Within DFT (r2SCAN), MnIr3Al2 (P-3m1) is found to have a mean density of states in a window of roughly ±0.4 eV centred on EF of 0.297 states/eV per atom, a spin polarisation of the electronic states near the Fermi level of 60.64 % and a largest atomic spin magnetic moment of 3.827 μ_B. Within BEEF-vdW, Ge4S3SeTe4 (P3m1) is found to have a mean density of states in a window of roughly ±0.4 eV centred on EF of 0.642 states/eV per atom. AlC2Nb2Zr (P63/mmc, no. 194) was studied in BEEF-vdW, where its mean density of states in a window of roughly ±0.4 eV centred on EF equals 0.314 states/eV per atom. Within DFT (r2SCAN), SrMgPdSi2 (F222) is found to have a mean density of states in a window of roughly ±0.4 eV centred on EF of 0.331 states/eV per atom. Within DFT (LDA), ordered PtGe0.5Si0.5 (Pmn21, no. 31) (at the lattice parameters of Ni2GeSi) is found to have a mean density of states in a window of roughly ±0.4 eV centred on EF of 0.209 states/eV per atom. Within optB86b-vdW, NiTaW (Ima2, no. 46) is found to have a mean density of states in a window of roughly ±0.4 eV centred on EF of 0.871 states/eV per atom and a W2Ni–Ta2Ni mixing energy (I4/mcm endmembers as reference) of -15.21 meV atom⁻¹. Within rSCAN, AlB2-type MgB2 (P6/mmm) is found to have a mean density of states in a window of roughly ±0.4 eV centred on EF of 0.215 states/eV per atom. Ca3CuMnO5 (Imm2, no. 44) was studied in DFT (r2SCAN), where its mean density of states in a window of roughly ±0.4 eV centred on EF equals 0.095 states/eV per atom, its spin polarisation of the electronic states near the Fermi level equals -52.37 %, its highest zone-center phonon frequency of the computed cell equals 663.8 1/cm, its largest atomic spin magnetic moment equals 2.946 μ_B and its Ca3Cu2O5–Ca3Mn2O5 mixing energy (Immm endmembers as reference) equals -23.23 meV atom⁻¹. Within DFT (LDA), Pb5S5SnTe (P3m1, no. 156) (under biaxial strain of -3% in the (11-20) plane, other dimensions fixed) is found to have a mean density of states in a window of roughly ±0.4 eV centred on EF of 0.100 states/eV per atom. Within DFT-PBEsol, Cu4MgP2 (P42/mnm, no. 136) is found to have a mean density of states in a window of roughly ±0.4 eV centred on EF of 0.172 states/eV per atom. CrRh2Sn (I4/mmm, no. 139) (+2% [110] uniaxial strain) was studied in TM, where its mean density of states in a window of roughly ±0.4 eV centred on EF equals 0.568 states/eV per atom and its largest atomic spin magnetic moment equals 2.906 μ_B. Within SG4, LaRhSc2Zn2 (I4mm, no. 107) is found to have a mean density of states in a window of roughly ±0.4 eV centred on EF of 0.824 states/eV per atom. Within hybrid DFT (HSE06), ordered Zr1.5Ti0.5VC3 (P3m1, no. 156) is found to have a mean density of states in a window of roughly ±0.4 eV centred on EF of 0.228 states/eV per atom. Within MS1, Au2CuZn2Zr (C2/m, no. 12) is found to have a mean density of states in a window of roughly ±0.4 eV centred on EF of 0.493 states/eV per atom. MoWS6 (C2/m) was studied in hybrid DFT (HSE06), where its mean density of states in a window of roughly ±0.4 eV centred on EF equals 0.451 states/eV per atom, its shear modulus (VRH average) equals 56.80 GPa, its isotropic Young's modulus in the Voigt–Reuss–Hill (VRH) scheme equals 140.1 GPa, its highest zone-center phonon frequency of the computed cell equals 487.2 1/cm, its Poisson's ratio νH in the Hill approximation equals 0.233 and its polycrystalline longitudinal sound velocity equals 5.622 km/s. Within DFT (LDA), AgInY6Zn4 (I4/mmm, no. 139) is found to have a mean density of states in a window of roughly ±0.4 eV centred on EF of 0.884 states/eV per atom. Within DFT (LDA), Ge3PbSi3Sn (Pm, no. 6) is found to have a mean density of states in a window of roughly ±0.4 eV centred on EF of 0.069 states/eV per atom. Within hybrid DFT (HSE06), N6Ta2TiW3 (P3m1, no. 156) is found to have a mean density of states in a window of roughly ±0.4 eV centred on EF of 0.283 states/eV per atom. AlB8Sc3 (P6/mmm, no. 191) was studied in DFT (r2SCAN), where its mean density of states in a window of roughly ±0.4 eV centred on EF equals 0.223 states/eV per atom, its shear modulus (VRH average) equals 185.1 GPa, its isotropic Young's modulus in the Voigt–Reuss–Hill (VRH) scheme equals 423.8 GPa, its single-crystal elastic constant C11 equals 525.9 GPa, its single-crystal elastic constant C12 equals 76.24 GPa and its single-crystal elastic constant C13 equals 49.11 GPa. Sc4ZnZr (P4/mmm, no. 123) was studied in BEEF-vdW, where its mean density of states in a window of roughly ±0.4 eV centred on EF equals 1.381 states/eV per atom. Within r²SCAN+SOC, Al8LaZn3 (P3m1, no. 156) (at the lattice parameters of Mg3LaAl8) is found to have a mean density of states in a window of roughly ±0.4 eV centred on EF of 0.429 states/eV per atom. Within rVV10, SnSiGe2S4Se4 (C2/m) is found to have a mean density of states in a window of roughly ±0.4 eV centred on EF of 0.232 states/eV per atom, a highest zone-center phonon frequency of the computed cell of 423.8 1/cm and a SnGeS2Se2–SiGeS2Se2 mixing energy (P-3m1 endmembers as reference) of 8.177 meV atom⁻¹. Within DFT-PBEsol, GeLaRu (P4/nmm, no. 129) is found to have a mean density of states in a window of roughly ±0.4 eV centred on EF of 0.712 states/eV per atom. Within HSEsol+SOC, RhRu3Sn8 (P422, no. 89) (under biaxial strain of +2% in the (100) plane, other dimensions fixed) is found to have a mean density of states in a window of roughly ±0.4 eV centred on EF of 0.411 states/eV per atom, a ΔE vs. the undeformed cell of 15.16 meV atom⁻¹ and a mean in-plane stress σ∥ (positive = tensile) of 6.115 GPa. AgPd (P4/nmm) (4 + 4 superlattice) was studied in SG4, where its mean density of states in a window of roughly ±0.4 eV centred on EF equals 0.892 states/eV per atom. aluminium (Al) (R-3m, no. 166) was studied in DFT-PBEsol, where its mean density of states in a window of roughly ±0.4 eV centred on EF equals 0.250 states/eV per atom. C2N4NbZr5 (P-6m2, no. 187) was studied in hybrid DFT (HSE06), where its mean density of states in a window of roughly ±0.4 eV centred on EF equals 0.190 states/eV per atom. Hf3Ti3Mo2WCu3 (Imm2) was studied in hybrid DFT (HSE06), where its mean density of states in a window of roughly ±0.4 eV centred on EF equals 0.583 states/eV per atom and its HfTiMoCu–HfTiWCu mixing energy (F-43m endmembers as reference) equals -1.493 meV atom⁻¹. Within WC, Cr3Ru4V (Im-3m, no. 229) is found to have a mean density of states in a window of roughly ±0.4 eV centred on EF of 1.331 states/eV per atom, a spin polarisation of the electronic states near the Fermi level of 53.25 % and a largest atomic spin magnetic moment of 1.802 μ_B. orthorhombic TiNiSi (Pnma) was studied in DFT-PBEsol, where its mean density of states in a window of roughly ±0.4 eV centred on EF equals 0.533 states/eV per atom, its shear modulus (VRH average) equals 111.9 GPa, its isotropic Young's modulus in the Voigt–Reuss–Hill (VRH) scheme equals 279.8 GPa, its Poisson's ratio νH in the Hill approximation equals 0.250, its polycrystalline longitudinal sound velocity equals 7.596 km/s and its polycrystalline transverse sound velocity equals 4.384 km/s. Within DFT (r2SCAN), InMgRh2 (R-3m, no. 166) is found to have a mean density of states in a window of roughly ±0.4 eV centred on EF of 0.342 states/eV per atom and a highest zone-center phonon frequency of the computed cell of 283.1 1/cm. Co4Ni4AsP3 (I4mm) was studied in hybrid DFT (HSE06) (remark: doubtful: the average over energy may be far from the value at the Fermi level itself, and can even change the other way), where its mean density of states in a window of roughly ±0.4 eV centred on EF equals 0.193 states/eV per atom.